First-principles data

- Au5Co [Cmmm, orthorhombic]: BLYP (remark: not the ground state) density of states within about 0.2 eV of the Fermi energy 0.537 states/eV per atom, spin polarization near the Fermi level -49.03 %, largest single-site spin moment (m_max) 1.794 μB
- Co2CuNb [P4/mmm, tetragonal]: PBEsol+SOC density of states within about 0.2 eV of the Fermi energy 0.214 states/eV per atom
- V3W5 [Im-3m, cubic], +0.75% biaxial strain parallel to (110): GGA-PBEsol density of states within about 0.2 eV of the Fermi energy 0.548 states/eV per atom, strain energy 2.219 meV/atom, half-trace of the in-plane stress tensor (compression negative) 3.162 GPa
- As2C2HfW3 [P3m1, trigonal], at the lattice parameters of HfTa3C2As2: vdW-DF3-opt1 density of states within about 0.2 eV of the Fermi energy 0.505 states/eV per atom
- Co2Mo [Immm, orthorhombic]: BLYP density of states within about 0.2 eV of the Fermi energy 1.346 states/eV per atom, avg. Fermi velocity v_F 2.729 10⁵ m/s, spin polarization near the Fermi level -35.18 %, largest single-site spin moment (m_max) 0.584 μB
- SSeTe2Ti2 [Pm, monoclinic]: rVV10 density of states within about 0.2 eV of the Fermi energy 0.416 states/eV per atom, isotropic shear modulus μ (Hill approximation) 19.18 GPa, modulus of elasticity (Hill average) 48.32 GPa, Poisson's ratio ν_H in the Hill approximation 0.260
- Ga2LaSrZn2 [P-3m1, trigonal]: r²SCAN density of states within about 0.2 eV of the Fermi energy 0.459 states/eV per atom, Drude plasma energy ħω_p averaged over directions 3.496 eV, ab-plane unscreened plasma frequency 3.487 eV, bare c-axis plasma frequency ω_p,c 3.514 eV, (ρλ)_avg over directions 20.44 10⁻¹⁶ Ω m², (ρλ)_ab 21.29 10⁻¹⁶ Ω m²
- InSc2Zn [P4/mmm, tetragonal], +4.5% shear, axes [100] and [001]: GGA-PBEsol density of states within about 0.2 eV of the Fermi energy 0.762 states/eV per atom, avg. Fermi velocity v_F 2.765 10⁵ m/s, strain energy 9.329 meV/atom, shear stress 3.347 GPa
- CuSnSbTe [R3m]: LAK density of states within about 0.2 eV of the Fermi energy 0.098 states/eV per atom
- AuCuAsO4 [I-4]: PBEsol+U density of states within about 0.2 eV of the Fermi energy 0.434 states/eV per atom
- AsMoPTa [Imm2, orthorhombic], at the lattice parameters of TaNbAsP: rSCAN density of states within about 0.2 eV of the Fermi energy 0.382 states/eV per atom, avg. Fermi velocity v_F 4.731 10⁵ m/s
- Ba2PbSiZn2 [P-6m2, hexagonal], +0.75% shear, axes [1-100] and [11-20]: r²SCAN+rVV10 density of states within about 0.2 eV of the Fermi energy 0.277 states/eV per atom, strain energy 0.180 meV/atom, shear stress 0.242 GPa
- full-Heusler Co2GaMn: GGA-PBEsol density of states within about 0.2 eV of the Fermi energy 0.562 states/eV per atom, avg. Fermi velocity v_F 1.997 10⁵ m/s, spin polarization near the Fermi level 75.18 %, largest single-site spin moment (m_max) 2.641 μB; vs experiment: ordered moment = 3 μB (L21, for Mn)
- Fe4MgZr [F-43m, cubic]: optB88-vdW density of states within about 0.2 eV of the Fermi energy 0.803 states/eV per atom, spin polarization near the Fermi level 5.62 %, largest single-site spin moment (m_max) 1.655 μB
- Bi2Ga3InP2 [Amm2, orthorhombic]: TASK density of states within about 0.2 eV of the Fermi energy 0.012 states/eV per atom
- AsCuS [P-3m1, trigonal], -1.6% biaxial strain parallel to (10-10): r²SCAN+SOC density of states within about 0.2 eV of the Fermi energy 0.251 states/eV per atom, strain energy 3.319 meV/atom, half-trace of the in-plane stress tensor (compression negative) -1.886 GPa
- C2WZr2 [R3m, rhombohedral]: r²SCAN density of states within about 0.2 eV of the Fermi energy 0.306 states/eV per atom
- CuF6Pt [R-3, rhombohedral], ε_[0001] = -2%, uniaxial: GGA-PBEsol density of states within about 0.2 eV of the Fermi energy 0.686 states/eV per atom, spin polarization near the Fermi level -99.88 %, largest single-site spin moment (m_max) 0.662 μB, strain energy 0.796 meV/atom, uniaxial stress (tension positive) -0.944 GPa
- AlCu [Cmcm, orthorhombic], at the lattice parameters of SnCu: r²SCAN density of states within about 0.2 eV of the Fermi energy 0.421 states/eV per atom, avg. Fermi velocity v_F 10.22 10⁵ m/s, Drude plasma energy ħω_p averaged over directions 9.032 eV, (ρλ)_avg over directions 7.172 10⁻¹⁶ Ω m²
- Ir3Ni2 [C2/m, monoclinic]: DFT-LDA density of states within about 0.2 eV of the Fermi energy 1.135 states/eV per atom
- TaPdCu4 [F-43m]: r²SCAN+SOC density of states within about 0.2 eV of the Fermi energy 0.559 states/eV per atom
- BaN2Zr [R-3m, rhombohedral]: GGA-PBEsol density of states within about 0.2 eV of the Fermi energy 0.179 states/eV per atom, avg. Fermi velocity v_F 2.864 10⁵ m/s, isotropic shear modulus μ (Hill approximation) 93.87 GPa, modulus of elasticity (Hill average) 233.1 GPa, Poisson's ratio ν_H in the Hill approximation 0.242, longitudinal sound speed in the polycrystalline material 6.348 km/s
- Co3Ni [Pm-3m, cubic], under an applied pressure of 1.5 GPa: r²SCAN+SOC density of states within about 0.2 eV of the Fermi energy 0.773 states/eV per atom, largest single-site spin moment (m_max) 1.926 μB, largest orbital moment magnitude on any atom 0.071 μB
- Al4AsO3 [I4/mmm]: r²SCAN density of states within about 0.2 eV of the Fermi energy 0.313 states/eV per atom
- Al2CaCu4 [I4/mmm, tetragonal], at the lattice parameters of CaMg2Cu4: GGA-PBEsol density of states within about 0.2 eV of the Fermi energy 0.342 states/eV per atom
- Y3PdAg2 [P4/mmm], at 0.5 GPa: GGA-PBEsol density of states within about 0.2 eV of the Fermi energy 0.719 states/eV per atom
- Nb2Pd3 [Immm, orthorhombic]: HSEsol+SOC density of states within about 0.2 eV of the Fermi energy 0.575 states/eV per atom
- AuFe2Ni3 [P4/mmm, tetragonal]: WC density of states within about 0.2 eV of the Fermi energy 0.814 states/eV per atom, spin polarization near the Fermi level -58.21 %, largest single-site spin moment (m_max) 2.645 μB
- AgMg4Pd [P4/mmm, tetragonal]: AM05 density of states within about 0.2 eV of the Fermi energy 0.341 states/eV per atom
- AgIn2Zn [Pm, monoclinic], at the lattice parameters of Au2AgZn: BEEF-vdW density of states within about 0.2 eV of the Fermi energy 0.339 states/eV per atom, avg. Fermi velocity v_F 10.91 10⁵ m/s
- F6MnMo [R-3, rhombohedral]: GGA-PBEsol density of states within about 0.2 eV of the Fermi energy 0.847 states/eV per atom, spin polarization near the Fermi level 100 %, isotropic shear modulus μ (Hill approximation) 18.21 GPa, modulus of elasticity (Hill average) 38.56 GPa, c11 33.34 GPa, c12 -9.57 GPa
- CuPdZn2 [P4/mmm, tetragonal]: rMS-RPBEl density of states within about 0.2 eV of the Fermi energy 0.358 states/eV per atom, avg. Fermi velocity v_F 8.064 10⁵ m/s